First-principles data

optB88-vdW//r²SCAN+rVV10 predicts that the reaction CoCp2 → Co(C5H5)* + C5H5* (CoCp2 = bis(cyclopentadienyl)cobalt) at a full inhibitor layer of acetic acid (bound by AcOH → C2H3O2* + ½ H2; 7.6 per nm²) on clean ruthenium (0001) surface (lateral cell area: 1.57 nm²) (remark: not checked against measurements; an inhibitor lifts off the surface, over an unknown barrier; from a constrained structure, not a true saddle; includes a rearrangement of the surface; the inhibitors move aside, over an unknown barrier) has a transition-state energy (relative to the separated reactants) of 4.40 eV, an activation barrier (from the adsorbed state) of 4.85 eV and a shift of the transition-state energy by the inhibitor (inhibited less uninhibited surface, each at its best site) of 5.38 eV.
ωB97M-V//r²SCAN+rVV10 predicts that trichloro(cyclopentadienyl)hafnium adsorbed on a full inhibitor layer of aniline (bound by aniline + OH* → C6H6N* + H2O; 4.2 per nm²) on amorphous HfO2 with 6.7 OH per nm² (1.19 nm² cell) (remark: not checked against measurements; one patch of a glass that a learned potential made) has a molecular adsorption energy (negative if bound) of -0.69 eV.
r²SCAN+rVV10 predicts that the reaction Ru(tmm)(CO)3 → Ru(tmm)(CO)2* + CO* (Ru(tmm)(CO)3 = tricarbonyl(trimethylenemethane)ruthenium) on W(110) with a (2×1) overlayer of 0.5 ML O in threefold hollow sites (lateral cell area: 1.13 nm²) (remark: this method missed its lab check on barriers; a bond of the adsorbed molecule is much longer than in the gas; a lower path may exist; a lower, reacted state exists; the saddle may be that of another motion) has an activation barrier (from the adsorbed state) of 0.25 eV.
transition-state theory on optB88-vdW//r²SCAN+rVV10 gives bis(cyclopentadienyl)ruthenium adsorbed on Mo(110) with a (2×1) overlayer of 0.5 ML O in threefold hollow sites (lateral cell area: 1.12 nm²) (remark: not checked against measurements) a Arrhenius activation energy of molecular desorption (250 °C) of 0.70 eV, a log10 of the rate constant of molecular desorption in s⁻¹ (150 °C) of 7.9, a log10 of the rate constant of molecular desorption in s⁻¹ (250 °C) of 9.5, a log10 of the rate constant of molecular desorption in s⁻¹ (350 °C) of 10.5 and a log10 of the rate constant of molecular desorption in s⁻¹ (450 °C) of 11.3.
RPBE//r²SCAN+rVV10 gives the reaction C8H18O3P* + H2O → OctPO3H2 + OH* at a full inhibitor layer of octylphosphonic acid (bound by OctPO3H2 → PC8H18O3* + ½ H2; 5.4 per nm²) on clean copper (111) surface (lateral cell area: 1.48 nm²) (remark: r2SCAN+rVV10 missed its lab check on layers' densities and losses; other bonds change too) a reaction energy (from the separated reactants to the adsorbed products) of 1.21 eV, a reaction energy (from the separated reactants to the separated products) of -2.79 eV and a desorption energy of the gaseous product of -4.00 eV.
r²SCAN+rVV10 predicts that the reaction Mo(NMe2)3* + H2 → MoH(NMe2)2* + HNMe2 on methylated amorphous SiO2 (a model of SiOCH), with 2.8 Si-CH3 and 1.4 OH per nm², carrying the product of O-H* + Mo(NMe2)4 → O-Mo(NMe2)3* + HNMe2 (lateral cell area: 1.45 nm²) (remark: one patch of a glass that a learned potential made; the reference surface isn't in its lowest form; the reference surface relaxed to a lower form; the slab may have a lower form) has a Bader charge of the reacting Mo atom at the transition state of 1.92 e and a Bader charge of the reacting N atom at the transition state of -1.16 e.
transition-state theory on optB88-vdW//r²SCAN+rVV10 predicts that the reaction [C6H6N]* + GaMe3 → Me* + [C6H6N]GaMe2 (GaMe3 = trimethylgallium) at a full inhibitor layer of aniline (bound by aniline → C6H6N* + ½ H2; 4.5 per nm²), less one molecule per cell, on TiN (100), bare (in-plane cell area 1.78 nm², pressure of the gas 10 Pa) (remark: not checked against measurements; with estimated vibrations) has a Arrhenius activation energy of the reaction from the adsorbed state (250 °C) of 0.94 eV, a log10 of the rate constant of the reaction from the adsorbed state in s⁻¹ (250 °C) of 1.6, a log10 of the reverse rate constant in s⁻¹ (250 °C) of 12.2, a Arrhenius activation energy of desorption of the gaseous product (250 °C) of 1.42 eV, a log10 of the rate constant of desorption of the gaseous product in s⁻¹ (250 °C) of 6.1 and a log10 of the reaction probability per collision (250 °C) of -13.0.